At the r2SCAN with HSE06 band edges level, copper on the magnesium site (Cu(Mg)) in MgS (magnesium sulphide) [F-43m] (at the allowed chemical potentials that minimize its formation energy) shows a midgap formation energy of 0.78 eV.
According to r2SCAN, the neutral oxygen vacancy (V(O)) in benitoite-type BaSi4O9 (12l Wyckoff site, x = 0.11, y = 0.44, z = 0.11, oxygen-rich) has a formation energy of 6.1 eV.